r2SCAN predicts that NaSrS in P4/nmm has a rigidity modulus of 16 GPa and a Young's modulus of 40 GPa.
r2SCAN gives monoclinic B6FeMn in Cm an atomic volume of 7 Å^3/atom.